Computed values

Crystal, Space group, System, Method, Theoretical VBM–CBM gap [eV]
Pt₃Ni intermetallic, "Pmmm, orthorhombic", "(110) surface, 4.4 Å film", r²SCAN, 0.00